Calculated properties

| Compound | Space group | System | Functional | Remark | Orientationally averaged effective hole mass (harmonic average) [mₑ] |
|---|---|---|---|---|---|
| ordered SnS<sub>0.5</sub>Se<sub>1.5</sub> | #156 | -2.25% (0001) biaxial strain, out-of-plane dimension fixed | PBE+D3(BJ) | doubtful | 0.486 |